DFT results

Crystal, Symmetry, Case, Theory, Remark, ΔE_sub [eV]
BaGa2H2, P-3m1, "point defect C_H, substitution level 1/12", DFT-PBE, -, 4.44
Ge3Si3N8, Imm2, "point defect Al_Ge (4-fold site), substitution level 1/6", PET-OMat-S+D3(BJ) (machine-learned potential), -, -1.05
SnCSi, P3m1, "point defect Al_Sn (4-fold site), substitution level 1/8", PET-MAD-S 1.6 (machine-learned potential), -, -1.21
NbWCN, P3m1, "point defect Hf_W, substitution level 1/9", DFT-PBE, doubtful, -2.15
Mg3Cd5Se2Te6, Cm, "point defect Sb_Te (site 6 of 6), substitution level 1/18", DFT (LDA), -, 1.64
HfNbCN, R3m, "point defect Ti_Hf, substitution level 1/7", DFT (LDA), -, 0.28
Mg4ZnO5, R-3m, "point defect N_O (site 3 of 3), substitution level 1/20", DFT (LDA), doubtful: it includes the strain energy of another functional's geometry, 4.94
GaAlAsSb, P3m1, "point defect Sn_Ga, substitution level 1/9", PBE+D3, doubtful: it includes the strain energy of another functional's geometry, 0.65
Hf3ZrN4, Pm-3m, "point defect C_N (next to 6 Hf), substitution level 1/16", DFT-r2SCAN, doubtful: it includes the strain energy of another functional's geometry, 1.06
GeSi2N4, Cc, "O substituting for N (site 2 of 4), 1 in 16", DFT-PBE, -, 0.50
Al3AsSb2, P3m1, "point defect Se_Sb (site 3 of 4), substitution level 1/12", PET-OMat-S+D3(BJ) (machine-learned potential), -, -0.75
Al2GaP3, P3m1, "point defect Si_Al (site 2 of 2), substitution level 1/8", DFT-PBEsol, doubtful: it includes the strain energy of another functional's geometry, 1.54